Computed values

Cs3W2Si2N8 in P-4m2 by r2SCAN -> cell volume per atom 18.7 Å3/atom
Mg12Cu2Zn7 in P-3, (2-1-11)-oriented surface by r2SCAN -> vacuum work function 3.92 eV
YBiTe3 in R-3 by r2SCAN+rVV10 -> formation energy -0.88 eV per atom
Ag3BiAl4O12 in Im-3 by r2SCAN -> modulus of elasticity in shear 134 GPa, Young's modulus E 332 GPa
TaNbC in P21/m by r2SCAN -> mass per unit volume 11.33 g cm⁻³, formation energy ΔEcp relative to the most competing phases 4 meV atom⁻¹, atomisation energy per atom 7.97 eV per atom, density of states at the Fermi level 0.24 per eV per atom
GdW17S36 in P-6m2 by r2SCAN+rVV10 -> magnetic moment per atom 0.00 μB/atom
HfNb4C3NH in Cm by PBEsol -> modulus of elasticity in shear 175 GPa, Young's modulus E 432 GPa
V4Mn3Co in R-3m by r2SCAN -> cell volume per atom 12.2 Å3/atom
Al2SnS4 in I422 by r2SCAN -> formation energy -0.99 eV per atom
C54 titanium digermanide by r2SCAN+rVV10 -> magnetic moment per atom 0.00 μB/atom
K3Ca12Bi4Se3Br9 in Pm-3n by r2SCAN -> formation energy ΔEcp relative to the most competing phases 62 meV atom⁻¹
Sb4Te3 in R-3m by r2SCAN+rVV10 -> modulus of elasticity in shear 22 GPa, Young's modulus E 54 GPa